Simulation summary

## bare (110) face of tungsten, reaction Mo(cht)(CO)3 → Mo(cht)(CO)2* + CO* (Mo(cht)(CO)3 = tricarbonyl(cycloheptatriene)molybdenum) at a full inhibitor layer of acetylacetone (enol) (bound by Hacac → C5H7O2* + ½ H2; 2.7 per nm²), 1.48 nm² slab cell, gas phase at 10 Pa
transition-state theory on r2SCAN+rVV10 results
remark: not checked against measurements; from a constrained structure, not a true saddle; other bonds change too; the top may be a constrained point on the way into the layer; with estimated vibrations
log10 of the net rate per site in s⁻¹, ignoring competing reactions (150 °C): -17.6
log10 of the net rate per site in s⁻¹, ignoring competing reactions (250 °C): -15.1
log10 of the net rate per site in s⁻¹, ignoring competing reactions (350 °C): -13.4

## amorphous Al2O3 with 7.2 OH per nm², reaction MoCl5 → MoCl4* + Cl* at a full inhibitor layer of butylsilane (bound by SiH3(nBu) + H* → SiC4H11* + H2; 2.7 per nm²), 1.11 nm² cell, gas at 10 Pa
transition-state theory on HSE06-D3(BJ)//r2SCAN+rVV10 results
remark: not checked against measurements; an unconfirmed saddle; one patch of a glass that a learned potential made; the product can fall back, so it assumes a further step that takes 1 s; the slab has a lower form; with estimated vibrations
log10 of the net rate per site in s⁻¹, ignoring competing reactions (250 °C): -6.7
log10 of the net rate per site in s⁻¹, ignoring competing reactions (400 °C): -8.3
log10 of the net rate per site in s⁻¹, ignoring competing reactions (550 °C): -9.3

## bare (111) face of copper, reaction RuO4 → RuO3* + O* at a full inhibitor layer of hexafluoroacetylacetone (enol) (bound by Hhfac → C5HO2F6* + ½ H2; 2.7 per nm²), less one molecule per cell,, 1.48 nm² slab cell, gas phase at 10 Pa
transition-state theory on optB88-vdW//r2SCAN+rVV10 results
remark: not checked against measurements; an unconfirmed saddle; the inhibitors move aside, over an unknown barrier; the product can fall back, so it assumes a further step that takes 1 s; with estimated vibrations
log10 of the net rate per site in s⁻¹, ignoring competing reactions (150 °C): -6.2
log10 of the net rate per site in s⁻¹, ignoring competing reactions (250 °C): -4.9
log10 of the net rate per site in s⁻¹, ignoring competing reactions (350 °C): -4.0

## bare (110) face of molybdenum, reaction MoCl5 → MoCl4* + Cl* at a full inhibitor layer of ethanethiol (bound by EtSH → C2H5S* + ½ H2; 5.9 per nm²), less one molecule per cell,, 1.54 nm² slab cell, gas phase at 10 Pa
transition-state theory on rev-vdW-DF2//r2SCAN+rVV10 results
remark: not checked against measurements; an unconfirmed saddle; the inhibitors move aside, over an unknown barrier; the product can fall back, so it assumes a further step that takes 1 s; with estimated vibrations
log10 of the net rate per site in s⁻¹, ignoring competing reactions (250 °C): 0.9
log10 of the net rate per site in s⁻¹, ignoring competing reactions (400 °C): 0.7
log10 of the net rate per site in s⁻¹, ignoring competing reactions (550 °C): 0.5

## a-Si3N4 surface bearing 4.3 NH2 groups and 4.3 NH groups per nm², reaction [C4H7O2]* + Hf(NMe2)4 → NMe2* + [C4H7O2]Hf(NMe2)3 (Hf(NMe2)4 = tetrakis(dimethylamido)hafnium) at a full inhibitor layer of butanoic acid (bound by nPrCOOH + NH2* → C4H7O2* + NH3; 4.3 per nm²), less one molecule per cell,, 1.16 nm² slab cell, gas phase at 10 Pa
transition-state theory on rev-vdW-DF2//r2SCAN+rVV10 results
remark: not checked against measurements; a higher saddle may lie on the way; its edge-sharing tetrahedra may be unusually reactive; one patch of a glass that a learned potential made; the slab has a lower form; with estimated vibrations
log10 of the net rate per site in s⁻¹, ignoring competing reactions (150 °C): -36.2
log10 of the net rate per site in s⁻¹, ignoring competing reactions (250 °C): -30.6
log10 of the net rate per site in s⁻¹, ignoring competing reactions (350 °C): -26.7

## AlN(0001) with 3/4 ML NH2 and 1/4 ML NH3 on the top-layer Al atoms, reaction N-H* + Hf(MeCp)2Me2 → N-Hf(MeCp)2Me* + CH4 (with that N pulled off the surface in the product's settled form, so that the unit has no bond to the surface; Hf(MeCp)2Me2 = dimethylbis(methylcyclopentadienyl)hafnium), 1.00 nm² slab cell, gas phase at 10 Pa
transition-state theory on HSE06-D3(BJ)//r2SCAN+rVV10 results
remark: r2SCAN+rVV10 missed its lab check on sticking probabilities; a product has no bond to the surface, and might desorb; the polar slab has an unscreened field; the saddle covers only part of the step
log10 of the net rate per site in s⁻¹, ignoring competing reactions (150 °C): -19.2
log10 of the net rate per site in s⁻¹, ignoring competing reactions (250 °C): -15.9
log10 of the net rate per site in s⁻¹, ignoring competing reactions (350 °C): -13.7
log10 of the net rate per site in s⁻¹, ignoring competing reactions (450 °C): -12.1

## amorphous SiO2 with 4.1 OH/nm², reaction WF6 → WF5* + F* at a full inhibitor layer of (dimethylamino)trimethylsilane (bound by SiMe3(NMe2) + H* → SiC3H9* + C2H7N; 2.8 per nm²), less one molecule per cell,, 1.45 nm² slab cell, gas phase at 10 Pa
transition-state theory on rev-vdW-DF2//r2SCAN+rVV10 results
remark: not checked against measurements; an unconfirmed saddle; one patch of a glass that a learned potential made; the product can fall back, so it assumes a further step that takes 1 s; the slab has a lower form; with estimated vibrations
log10 of the net rate per site in s⁻¹, ignoring competing reactions (250 °C): -9.9
log10 of the net rate per site in s⁻¹, ignoring competing reactions (400 °C): -10.9
log10 of the net rate per site in s⁻¹, ignoring competing reactions (550 °C): -11.5

## amorphous TiO2 with 4.1 OH/nm², reaction O-H* + HfCl4 → O-HfCl3* + HCl at a full inhibitor layer of butanethiol (bound by BuSH + OH* → C4H9S* + H2O; 2.7 per nm²), 1.46 nm² slab cell, gas phase at 10 Pa
transition-state theory on r2SCAN+rVV10 results
remark: not checked against measurements; an unconfirmed saddle; one patch of a glass that a learned potential made; with estimated vibrations
log10 of the net rate per site in s⁻¹, ignoring competing reactions (150 °C): -2.0
log10 of the net rate per site in s⁻¹, ignoring competing reactions (250 °C): 1.4
log10 of the net rate per site in s⁻¹, ignoring competing reactions (350 °C): 3.5

## bare (0001) face of ruthenium, reaction MoCl5 → MoCl4* + Cl* at a full inhibitor layer of aniline (bound by aniline → C6H6N* + ½ H2; 1.9 per nm²), 1.57 nm² slab cell, gas phase at 10 Pa
transition-state theory on rev-vdW-DF2//r2SCAN+rVV10 results
remark: not checked against measurements; an unconfirmed saddle; its electronic state is in doubt; other bonds change too; the inhibitors move aside, over an unknown barrier; with estimated vibrations
log10 of the net rate per site in s⁻¹, ignoring competing reactions (250 °C): 4.1
log10 of the net rate per site in s⁻¹, ignoring competing reactions (400 °C): 4.1
log10 of the net rate per site in s⁻¹, ignoring competing reactions (550 °C): 4.0

## hydroxylated monoclinic ZrO2(-111), with 4.5 bridging OH per nm², reaction Mo(CO)6 → MoC6O6* (in which its C bonds to the surface's O), 1.33 nm² cell, gas at 10 Pa
transition-state theory on rev-vdW-DF2//r2SCAN+rVV10 results
remark: this method missed its lab check on sticking probabilities; the product can fall back, so it assumes a further step that takes 1 s; with estimated vibrations
log10 of the net rate per site in s⁻¹, ignoring competing reactions (150 °C): -10.2
log10 of the net rate per site in s⁻¹, ignoring competing reactions (250 °C): -10.9
log10 of the net rate per site in s⁻¹, ignoring competing reactions (350 °C): -11.3
log10 of the net rate per site in s⁻¹, ignoring competing reactions (450 °C): -11.6

## amorphous HfO2 with 6.7 OH/nm², reaction Ru(tmm)(CO)3 → Ru(tmm)(CO)2* + CO (Ru(tmm)(CO)3 = tricarbonyl(trimethylenemethane)ruthenium) at a full inhibitor layer of acetic acid (bound by AcOH + OH* → C2H3O2* + H2O; 6.7 per nm²), 1.19 nm² slab cell, gas phase at 10 Pa
transition-state theory on r2SCAN+rVV10 results
remark: not checked against measurements; a structure isn't fully relaxed; a surface atom is drawn up, over an unknown barrier; from a constrained structure, not a true saddle; one patch of a glass that a learned potential made; other bonds change too; the final products' energy is unknown; with estimated vibrations
log10 of the net rate per site in s⁻¹, ignoring competing reactions (150 °C): -48.7
log10 of the net rate per site in s⁻¹, ignoring competing reactions (250 °C): -39.5
log10 of the net rate per site in s⁻¹, ignoring competing reactions (350 °C): -33.2

## disordered RuO2 layer on Ru(0001), with 3.8 OH per nm² (a model of ruthenium's native oxide), reaction MoCl5 → MoCl4* + Cl* at a full inhibitor layer of (dimethylamino)trimethylsilane (bound by SiMe3(NMe2) + H* → SiC3H9* + C2H7N; 2.5 per nm²), less one molecule per cell,, 1.57 nm² cell, gas at 10 Pa
transition-state theory on optB88-vdW//r2SCAN+rVV10 results
remark: not checked against measurements; its electronic state is in doubt; one patch of a glass that a learned potential made; the product can fall back, so it assumes a further step that takes 1 s; with estimated vibrations
log10 of the net rate per site in s⁻¹, ignoring competing reactions (250 °C): -2.3
log10 of the net rate per site in s⁻¹, ignoring competing reactions (400 °C): -3.9
log10 of the net rate per site in s⁻¹, ignoring competing reactions (550 °C): -5.8

## Cu2O(100) slab with 5.6 bridge-bonded OH per nm² (native Cu oxide model), reaction [C4H9O3P]H* + HfCl4 → [C4H9O3P]HfCl3* + HCl at a full inhibitor layer of butylphosphonic acid (bound by BuPO3H2 + OH* → PC4H10O3* + H2O; 5.6 per nm²), 1.43 nm² slab cell, gas phase at 10 Pa
transition-state theory on r2SCAN+rVV10 results
remark: not checked against measurements; from a constrained structure, not a true saddle; the final products' energy is unknown; with estimated vibrations
log10 of the net rate per site in s⁻¹, ignoring competing reactions (150 °C): -48.3
log10 of the net rate per site in s⁻¹, ignoring competing reactions (250 °C): -39.1
log10 of the net rate per site in s⁻¹, ignoring competing reactions (350 °C): -32.9

## amorphous MoO3 with 4.1 OH per nm² (a model of molybdenum's native oxide), carrying the product of O-H* + MoO2Cl2 → O-MoO2Cl* + HCl, reaction MoO2Cl* + H2 → (MoO2Cl·H2)* (with its H-H bond parted), 1.46 nm² slab cell, gas phase at 10 Pa
transition-state theory on rev-vdW-DF2//r2SCAN+rVV10 results
remark: not checked against measurements; a structure isn't fully relaxed; one patch of a glass that a learned potential made; the path was followed in a higher electronic state; the precursor's own reaction is doubtful; with estimated vibrations
log10 of the net rate per site in s⁻¹, ignoring competing reactions (150 °C): -16.5
log10 of the net rate per site in s⁻¹, ignoring competing reactions (250 °C): -12.9
log10 of the net rate per site in s⁻¹, ignoring competing reactions (350 °C): -10.4
log10 of the net rate per site in s⁻¹, ignoring competing reactions (450 °C): -8.7

## Si0.5Ge0.5(100)-(2×1), with one H on each dimer atom, reaction Ge2H6 → GeH2(GeH3)* + H* (opening one of the surface's Si-Ge bonds), 1.22 nm² cell, gas at 10 Pa
transition-state theory on HSE06-D3(BJ)//r2SCAN+rVV10 results
remark: r2SCAN+rVV10 missed its lab check on sticking probabilities; one random arrangement of the alloy; with estimated vibrations
log10 of the net rate per site in s⁻¹, ignoring competing reactions (150 °C): -17.6
log10 of the net rate per site in s⁻¹, ignoring competing reactions (250 °C): -14.1
log10 of the net rate per site in s⁻¹, ignoring competing reactions (350 °C): -11.6
log10 of the net rate per site in s⁻¹, ignoring competing reactions (450 °C): -9.8

## clean (100)-oriented TiN surface, reaction Mo(PhEt)2 → Mo(PhEt)* + PhEt* (Mo(PhEt)2 = bis(ethylbenzene)molybdenum) at a full inhibitor layer of aniline (bound by aniline → C6H6N* + ½ H2; 4.5 per nm²), less one molecule per cell,, 1.78 nm² slab cell, gas phase at 10 Pa
transition-state theory on optB88-vdW//r2SCAN+rVV10 results
remark: not checked against measurements; a structure isn't fully relaxed; from a constrained structure, not a true saddle; the final products' energy is unknown; with estimated vibrations
log10 of the net rate per site in s⁻¹, ignoring competing reactions (150 °C): -52.1
log10 of the net rate per site in s⁻¹, ignoring competing reactions (250 °C): -42.5
log10 of the net rate per site in s⁻¹, ignoring competing reactions (350 °C): -35.9